Calculated properties

Task: estimate the r2SCAN result for Ti₈SiC₃ in R3̄m (remark: doubtful: two programs disagree under PBEsol).
Answer: extinction coefficient at 589 nm 2.709

Task: estimate the optPBE-vdW result for Pt5Ge in Cmmm.
Answer: density of states within about 0.2 eV of the Fermi level 0.894 states/eV per atom

Task: estimate the vdW-DF2 result for MgInMnCl₆ in P312.
Answer: density of states within about 0.2 eV of the Fermi level 0.237 states/eV per atom, spin polarisation near the Fermi level -20.58 % and largest spin moment on one atom 4.346 μB

Task: estimate the HSEsol result for Cs₂CdF₄ in I4/mmm (fixed Cs₂MnF₄ cell).
Answer: calculated band gap 5.93 eV